## amorphous HfO2 with 6.7 OH per nm², reaction [C4H9S]* + Y(MeCp)3 → MeCp* + [C4H9S]Y(MeCp)2 (Y(MeCp)3 = tris(methylcyclopentadienyl)yttrium) at a full inhibitor layer of butanethiol (bound by BuSH + OH* → C4H9S* + H2O; 3.3 per nm²), 1.19 nm² cell, gas at 10 Pa
transition-state theory on HSE06-D3(BJ)//r2SCAN+rVV10 results
remark: not checked against measurements; in the adsorbed product the ligand only bridges to the surface; one patch of a glass that a learned potential made; with estimated vibrations
Arrhenius activation energy of desorption of the gaseous product (250 °C): 1.46 eV
log10 of the rate constant of desorption of the gaseous product in s⁻¹ (250 °C): 7.2

## uncovered cubic TaN(100) in a distorted form, reaction [C2H5O]* + HfCl4 → Cl* + [C2H5O]HfCl3 at a full inhibitor layer of ethanol (bound by EtOH → C2H5O* + ½ H2; 7.8 per nm²), less one molecule per cell,, in-plane cell area 1.54 nm², pressure of the gas 10 Pa
transition-state theory on rev-vdW-DF2//r2SCAN+rVV10 results
remark: not checked against measurements; a higher saddle may lie on the way; an unconfirmed saddle; in the adsorbed product the ligand only bridges to the surface; its electronic state is in doubt; the ideal slab's distortion is peculiar to this cell; with estimated vibrations
log10 of the reverse rate constant in s⁻¹ (250 °C): 7.1